At the HSE06 level, the P21/c monoclinic phase of HfO2 with Lu dopants on 6.25% of cation sites and Ta co-dopants on 6.25% (fully relaxed, single Hf28Lu2Ta2O64 SQS) shows a mean static permittivity (at fixed strain) of 17.5, a lowest principal static permittivity (at fixed strain) of 14.6, a middle principal static permittivity (at fixed strain) of 18.0 and a highest principal static permittivity (at fixed strain) of 19.8. According to one-shot HSE06 on r²SCAN+rVV10 orbitals and geometries, an unsupported (-111) nanosheet comprising 6 cationic layers of m-HfO2 (P21/c) (bare, doped with 1 Ti for Hf per 44 Å² cell, dopants in the second cation layer) (remark: not checked against measurements; the k-mesh can miss a band edge) has an ionisation energy (face near the dopants) of 7.57 eV, an ionisation energy (far face) of 7.53 eV, an electron affinity (face near the dopants) of 2.89 eV, an electron affinity (far face) of 2.85 eV and a calculated band gap (counting any surface states) of 4.68 eV. At the LAK with a full core hole on r²SCAN geometries level, an O atom (neighbours Ga at 1.82 Å (which has 4 O), Ga at 1.84 Å (4 O), In at 2.27 Å (6 O)) in a-InGaZnO (In:Ga:Zn = 3:1:2) (melt-quench model no. 4, without defects, 1 eV smearing, energy calibration from the experimental ZnO peak position) (remark: not checked against measurements; a learned potential made the glass) shows a peak cross-section of the O K-edge absorption (1st of 2 peaks) of 1.34 Mb and a peak cross-section of the O K-edge absorption (2nd of 2 peaks) of 0.48 Mb. According to PBEsol on HSE06 geometries, the V(Si)-H(i) associate in 4H-SiC (space group P63mc, #186) (4H polytype, charge 0, spin 3/2, on the hexagonal site of Si, about C3v symmetry, nucleus: Si with 4 C at 1.84 to 1.89 Å, 1.84 Å from the atom with the most spin, mean of 6 alike) (remark: a state with opposed spins is lower; not HSE06's ground state; the isotropic part lacks core polarization) has an isotropic ²⁹Si hyperfine coupling a of 8.09 MHz and an axial ²⁹Si hyperfine coupling b (A∥ = a + 2b) of 0.04 MHz. At the r2SCAN level, a Zn atom (bonded to 4 O; to 5 O without the defect; 1.81 Å from the defect) at an O vacancy (charge 0; the missing O was bonded to 1 In, 1 Ga and 1 Zn; nearest metals Ga at 1.6 Å, Zn at 1.8 Å, In at 2.0 Å, Zn at 3.4 Å and Ga at 3.5 Å) in a-InGaZnO (In:Ga:Zn = 1:2:1) (remark: such values missed their lab check; a learned potential made the glass) shows a quadrupole coupling C_Q of ⁶⁷Zn of 6.6 MHz and a field-gradient asymmetry η of 0.81. At the PBE0-D3(BJ)/SMD//B3LYP-D4 level, the aqueous reaction CH3C(O)OOH + Ge(SiH3)(OSiH3)3 → CH3COOH + Ge(OSiH3)4 (undissociated molecules at 1 mol/L in pure water, no explicit solvent) (remark: checked against only a few measurements) shows a Gibbs energy of reaction at 25 °C of -414.7 kJ/mol. At the B2GP-PLYP-D3(BJ)//ωB97X-D3(BJ) level, the gas-phase dissociative ionization e⁻ + Si(O)MeCl → Si(O)Me + Cl⁺ + 2 e⁻ (remark: not checked against measurements) shows a thermochemical threshold energy at 0 K of 17.39 eV. At the r²SCAN-D4//ωB97X-D3(BJ) level, the gas-phase dissociation RuCp → Ru + Cp (remark: not checked against measurements; an atom's spin-orbit lowering may be too small) shows a bond dissociation energy at 0 K of 3.12 eV. According to r²SCAN-D4//ωB97X-D3(BJ), dissociative electron attachment to gas-phase InH(NH2) yielding H⁻ and In(NH2) (remark: not checked against measurements) has a thermochemical threshold energy at 0 K of 0.50 eV. At the PW6B95-D3(BJ)//ωB97X-D3(BJ) level, the post-reaction complex in the gas-phase reaction of SiCl3(CH2CH2CH3) with Si(O)(OSiH3)3 to give SiCl3(CH2CH2CH2) and Si(OH)(OSiH3)3 (doublet; second reactant: a molecular model of a non-bridging oxygen, which is an Si-O radical; surface modeled: silica) (remark: not checked against measurements) shows an enthalpy at 298 K relative to the separated reactants of -110.5 kJ/mol. According to optB88-vdW//rev-vdW-DF2, CH2NCH adsorbed on Ru/Si-terminated CsCl-type RuSi(110) (remark: the same calculation in rev-vdW-DF2 missed its lab check) has a formation energy (against CH4(g), NH3(g) and H2(g)) of 3.04 eV. At the ωB97M-V//ωB97X-D3(BJ) level, the gas-phase dissociation CoCp(CO)⁻ → Co(CO) + Cp⁻ (remark: not checked against measurements; spin-contaminated) shows a dissociation energy at 0 K of 2.86 eV. At the transition-state theory on optB88-vdW//r²SCAN+rVV10 level, phenylphosphonic acid adsorbed on methylated amorphous SiO2 (a model of SiOCH), with 2.8 Si-CH3 and 1.4 OH per nm² (1.45 nm² cell) (remark: not checked against measurements; one patch of a glass that a learned potential made; the slab may have a lower form) shows a Arrhenius activation energy of molecular desorption (250 °C) of 1.54 eV, a log10 of the rate constant of molecular desorption in s⁻¹ (150 °C) of 0.9, a log10 of the rate constant of molecular desorption in s⁻¹ (250 °C) of 4.4, a log10 of the rate constant of molecular desorption in s⁻¹ (350 °C) of 6.8 and a log10 of the rate constant of molecular desorption in s⁻¹ (450 °C) of 8.5. At the transition-state theory on HSE06-D3(BJ)//r²SCAN+rVV10 level, the reaction BH* → B* + H* (decomposition of an adsorbed fragment; the group's H moves to a surface Ge atom that is two bonds from its site) bridging the two atoms of one dimer (Ge and Ge) on otherwise clean Si(001)-2×1, with its top layer of Ge (2.36 nm² cell) (remark: r2SCAN+rVV10 missed its lab check on barriers) shows a log10 of the rate constant of crossing the barrier in s⁻¹ (400 °C) of 1.0, a log10 of the rate constant of crossing the barrier in s⁻¹ (600 °C) of 3.9, a log10 of the rate constant of crossing the barrier in s⁻¹ (800 °C) of 5.6 and a log10 of the rate constant of crossing the barrier in s⁻¹ (1000 °C) of 6.9. According to r2SCAN, interstitial F at the metastable form of the coincidence interface of RuAl(110) with O-terminated α-quartz SiO2(0001) (one solute per 1.26 nm² of interface, lattice-matched at 10:6 surface cells with a 0° twist, mismatch strain of 1.1% and -1% taken up by SiO2) (remark: not checked against measurements; an idealized interface, with no sites tried inside the SiO2; the partner has distorted; the clean interface may be only metastable; may not be fully relaxed; the host has moments that may be an artifact; the interface was relaxed in a higher electronic state; the conductor would break within itself first; the fracture surfaces are metastable; the bare oxygen-rich face may have a lower form) has a free-surface segregation energy from an interstitial site in bulk RuAl (negative if bound) (solute on the RuAl fracture surface) of -5.95 eV. At the RPBE//rev-vdW-DF2 level, the reaction Mo(CH3NCH2)(N(CH3)2)3* → Mo(N(CH3)2)3* + CH3NCH2* on Si-terminated tetragonal MoSi2(112) (remark: the saddle has no imaginary mode on a rigid slab; the surface itself rearranges) shows an activation barrier from the adsorbed reactant of 0.73 eV.